Computed values

* Pt3Se4Te2, two-dimensional crystal, under an in-plane biaxial strain of +1%: AM05 density of states within about 0.2 eV of the Fermi energy 0.272 states/eV per atom, strain-induced change in total energy 2.092 meV atom⁻¹, average in-plane stress (tensile positive) 2.210 N/m
* monoclinic Mo2NbSc (space group P2/m): PET-MAD-S 1.6 (machine-learned potential) (remark: without LO-TO splitting) highest-frequency Γ mode without LO–TO splitting 290 cm^-1
* hexagonal carbon dioxide (space group P6422): SevenNet-l3i5 (machine-learned potential) formation energy per atom -0.6 eV per atom
* orthorhombic bismuth(III) selenide (space group Pnma), (010) biaxial strain, ε = -1.5%: GFN1-xTB (tight binding) strain-induced change in total energy 3.421 meV atom⁻¹, half-trace of the in-plane stress tensor (compression negative) -1.493 GPa